Calculated properties

- Sr2IrTaO6 (C2/m): DFT-r2SCAN E(VB) − E(VB−1) 0.01 eV